- AlInP2(100) [zincblende (110)]/MoO3(100) interface: r2SCAN+rVV10 work per unit area to separate the interface into two free surfaces 0.766 J m-2, minimum distance across the interface d_min 1.80 Å, interface dipole (ID) -0.998 eV
- P63/mmc Mg(0001) on P21/c La2SiO5(010), fit 2: r2SCAN+rVV10 (remark: this method failed a lab check: work of separation) work per unit area to separate the interface into two free surfaces 0.816 J m-2
- Ir3Ru in contact with a-HfSiO4: r2SCAN with HSE06 band edges (remark: a learned potential made the glass; doubtful) Schottky barrier Φp 3.89 eV
- Mg2TeSe (R3m): r2SCAN+rVV10 volumetric mass density 3.58 g/cm³, energy above the lowest-energy combination of other phases 38 meV atom⁻¹, crystal binding energy relative to isolated atoms 3.42 eV atom⁻¹
- bilayer with HfSeS on top of MoSe2: r2SCAN+rVV10 interface binding energy 15.4 meV/Å^2, d_int 3.43 Å, interfacial dipole shift 0.0320 eV
- P63/mmc Zr(10-11) on P21/c As2Se3(010): r2SCAN+rVV10 with HSE06 band edges (remark: this method failed a lab check: a barrier's change between two metals on one substrate) Schottky barrier Φn 1.17 eV, Schottky barrier Φp 0.796 eV
- Sr2PdO3(001)/SrTiO3(110) interface: r2SCAN+rVV10 work per unit area to separate the interface into two free surfaces 0.713 J m-2, minimum distance across the interface d_min 2.42 Å, interface dipole (ID) -1.37 eV
- HfS2(0001)/MgAs4(100) heterostructure: r2SCAN+rVV10 with HSE06 band edges valence band offset Ev(film) − Ev(substrate) -1.14 eV, conduction band offset Ec(film) − Ec(substrate) -0.692 eV
- Au(111)/Pd(111) interface: r2SCAN+rVV10 work per unit area to separate the interface into two free surfaces 2.95 J m-2, minimum distance across the interface d_min 2.63 Å, ΔΦ (film relative to the substrate) -0.0481 eV
- Ho2O2Se(0001)/MoSe2(0001) interface, fit 2: r2SCAN+rVV10 work per unit area to separate the interface into two free surfaces 0.371 J m-2, minimum distance across the interface d_min 3.08 Å, interface dipole (ID) 0.0767 eV
- WSe2(0001)/tetragonal PbTiO3(100) heterostructure: r2SCAN+rVV10 with HSE06 band edges valence band offset Ev(film) − Ev(substrate) 0.759 eV, conduction band offset Ec(film) − Ec(substrate) -0.683 eV
- t-ZrO2(100)/FeAs2(010) heterostructure: r2SCAN+rVV10 with HSE06 band edges valence band offset Ev(film) − Ev(substrate) -3.26 eV, conduction band offset Ec(film) − Ec(substrate) 1.11 eV
- NdOBr(001)/MgGeAs2(100) heterostructure: r2SCAN+rVV10 with HSE06 band edges (remark: 4f levels left out) valence band offset Ev(film) − Ev(substrate) -2.58 eV, conduction band offset Ec(film) − Ec(substrate) 1.41 eV
- CsO(011)/LaYO3(110) heterostructure: r2SCAN+rVV10 with HSE06 band edges valence band offset Ev(film) − Ev(substrate) 1.77 eV, conduction band offset Ec(film) − Ec(substrate) -1.36 eV
- BaSe3(100)/Ag3PS4(010) heterostructure: r2SCAN+rVV10 with HSE06 band edges valence band offset Ev(film) − Ev(substrate) -0.0279 eV, conduction band offset Ec(film) − Ec(substrate) -0.467 eV
- IrSi on InP(001): r2SCAN interface energy E_int 1.18 J m-2
- Ca3Ti2O7(110)/InGaN2(010) [wurtzite (10-10)] interface: r2SCAN+rVV10 work per unit area to separate the interface into two free surfaces 1.51 J m-2, minimum distance across the interface d_min 1.90 Å, interface dipole (ID) -1.51 eV
- Aea2 Si2CN4(100) on Pm-3m Ca3BiN(100), fit 2: r2SCAN+rVV10 work per unit area to separate the interface into two free surfaces 1.74 J m-2, minimum distance across the interface d_min 1.69 Å, interface dipole (ID) 1.75 eV
- GeSb2Te4(0001)/AlSb(111)A heterostructure, fit 2: r2SCAN+rVV10 with HSE06 band edges valence band offset Ev(film) − Ev(substrate) -0.142 eV, conduction band offset Ec(film) − Ec(substrate) -1.47 eV
- F-43m AlAs(111)B on P-3m1 La2O3(0001), fit 2: r2SCAN+rVV10 work per unit area to separate the interface into two free surfaces 1.33 J m-2, minimum distance across the interface d_min 1.72 Å, interface dipole (ID) 0.700 eV
- TaMoN(001)/SnSe(100) (Pnma) Schottky contact: r2SCAN+rVV10 with HSE06 band edges (remark: this method failed a lab check: a barrier's change between two metals on one substrate) Schottky barrier Φn -0.231 eV, Schottky barrier Φp 1.21 eV
- HfO2(111) (baddeleyite structure) with a TiN(001) overlayer: r2SCAN+rVV10 metal–substrate distance 1.95 Å
- PdBi2/1L MoSSe (S side down) contact: r2SCAN+rVV10 ideal work of separation (unrelaxed) 0.383 J m-2, interlayer spacing at the contact 3.35 Å, work function Φ of the contact 3.81 eV, shift of the vacuum level caused by the 2D overlayer 0.0906 eV
- Ba2SnO4(001)/GaAs(110) interface, fit 2: r2SCAN+rVV10 work per unit area to separate the interface into two free surfaces 0.496 J m-2, minimum distance across the interface d_min 1.83 Å, interface dipole (ID) -2.90 eV